Compound & Case & Functional & Remark & Quadrupole interaction constant C_Q of the ⁷¹Ga nucleus [MHz] & Quadrupolar asymmetry parameter η_Q \\
\hline
InGaZnO₄ (amorphous, quench rate = 270 K/ps) & Ga atom (bonded to 4 O; 3.55 Å from the defect) at an O vacancy (charge 0; the missing O was bonded to 2 In, 1 Ga and 1 Zn; nearest metals Zn at 1.8 Å, In at 1.9 Å, In at 2.7 Å, Ga at 3.3 Å and Ga at 3.5 Å) & r²SCAN & such values missed their lab check; a learned potential made the glass; includes a lasting rearrangement of the glass & -8.9 & 0.62 \\